DFT results

At the transition-state theory on optB88-vdW//r2SCAN+rVV10 level, the reaction [C4H10O3Si]H* + RuO4 → [C4H10O3Si]ORuO2(OH)* at a full inhibitor layer of butyltrihydroxysilane (bound by Si(nBu)(OH)3 → SiC4H11O3* + ½ H2; 5.4 per nm²) on bare Cu(111) (1.48 nm² cell, gas at 10 Pa) (remark: not checked against measurements; the reference layer relaxed to a lower form; with estimated vibrations) shows an Arrhenius activation energy of the surface reaction starting from the adsorbed state at 250 °C of 1.20 eV, a log10 of the forward rate constant from the adsorbed state (s⁻¹) at 250 °C of 0.0, a log10(k_rev/s⁻¹) at 250 °C of -2.0 and a log10 of the reaction probability per surface collision at 250 °C of -11.7.
At the transition-state theory on r2SCAN+rVV10 level, the reaction [C6H7N]* + HfCl4 → [C6H7N]·HfCl4* at a full inhibitor layer of aniline (bound by aniline → C6H6N* + H*; 1.7 per nm²) on bare amorphous HfO2 (1.19 nm² cell, gas at 10 Pa) (remark: not checked against measurements; an unconfirmed saddle; one patch of a glass that a learned potential made; with estimated vibrations) shows an Arrhenius activation energy of the surface reaction starting from the adsorbed state at 250 °C of 1.46 eV, a log10 of the prefactor of the reaction from the adsorbed state in s⁻¹ at 250 °C of 13.1, a log10 of the forward rate constant from the adsorbed state (s⁻¹) at 250 °C of -0.9, a log10(k_rev/s⁻¹) at 250 °C of 5.2 and a log10(r_fwd / s⁻¹) per site at 250 °C, reverse reaction neglected of -0.9.
At the transition-state theory on r2SCAN+rVV10 level, the reaction O-H* + Ru(EtCp)2 → O-Ru(EtCp)* + EtCpH (Ru(EtCp)2 = bis(ethylcyclopentadienyl)ruthenium) at a full inhibitor layer of (tert-butyl)(dimethylamino)dimethylsilane (bound by SiMe2(tBu)(NMe2) + H* → SiC6H15* + C2H7N; 2.1 per nm²) on OH-terminated amorphous SiO2 (4.1 OH nm⁻²) (lateral cell area 1.45 nm², under 10 Pa of gas) (remark: not checked against measurements; an unconfirmed saddle; one patch of a glass that a learned potential made; the slab has a lower form; with estimated vibrations) shows an Arrhenius activation energy of the surface reaction starting from the adsorbed state at 250 °C of 2.39 eV, a log10 of the prefactor of the reaction from the adsorbed state in s⁻¹ at 250 °C of 11.1, a log10 of the forward rate constant from the adsorbed state (s⁻¹) at 250 °C of -11.9, a log10(k_rev/s⁻¹) at 250 °C of 12.2 and a log10 of the reaction probability per surface collision at 250 °C of -23.5.
According to transition-state theory on r2SCAN+rVV10, the reaction [CH3O3S]* + Mo(CO)6 → [CH3O3S]Mo(CO)5* + CO at a full inhibitor layer of methanesulfonic acid (bound by MeSO3H → CH3SO3* + ½ H2; 5.6 per nm²) on bare TiN(100) (1.78 nm² cell, gas at 10 Pa) (remark: not checked against measurements; with estimated vibrations) has an Arrhenius activation energy of the surface reaction starting from the adsorbed state at 250 °C of 1.41 eV, a log10 of the prefactor of the reaction from the adsorbed state in s⁻¹ at 250 °C of 10.6, a log10 of the forward rate constant from the adsorbed state (s⁻¹) at 250 °C of -3.0, a log10(k_rev/s⁻¹) at 250 °C of 9.1 and a log10 of the reaction probability per surface collision at 250 °C of -17.0.
According to transition-state theory on optB88-vdW//r2SCAN+rVV10, the reaction C4H4N* + H2O → pyrrole + OH* at a full inhibitor layer of pyrrole (bound by pyrrole → C4H4N* + ½ H2; 4.7 per nm²) on bare W(110) surface (lateral cell area 1.48 nm², under 10 Pa of gas) (remark: r2SCAN+rVV10 missed its lab check on layers' densities and losses) has an Arrhenius activation energy of the surface reaction starting from the adsorbed state at 250 °C of 0.70 eV, a log10 of the forward rate constant from the adsorbed state (s⁻¹) at 250 °C of 4.2, a log10(k_rev/s⁻¹) at 250 °C of 0.5, a k_B T² d ln k_des/dT for the gaseous product at 250 °C of 1.00 eV, a lg(k_des/s⁻¹) for gaseous product desorption, T = 250 °C of 9.7 and a log10 of the reaction probability per surface collision at 250 °C of -7.4.
At the transition-state theory on r2SCAN+rVV10 level, the reaction Ru(EtCp)2 → C14H17Ru* + H* (by C-H scission; Ru(EtCp)2 = bis(ethylcyclopentadienyl)ruthenium) at a full inhibitor layer of butyltrihydroxysilane (bound by Si(nBu)(OH)3 → SiC4H11O3* + ½ H2; 5.1 per nm²) on bare Ru(0001) surface (lateral cell area 1.57 nm², under 10 Pa of gas) (remark: not checked against measurements; from a constrained structure, not a true saddle; with estimated vibrations) shows an Arrhenius activation energy of the surface reaction starting from the adsorbed state at 250 °C of 4.62 eV, a log10 of the prefactor of the reaction from the adsorbed state in s⁻¹ at 250 °C of 12.8, a log10 of the forward rate constant from the adsorbed state (s⁻¹) at 250 °C of -31.7 and a log10 of the reaction probability per surface collision at 250 °C of -44.3.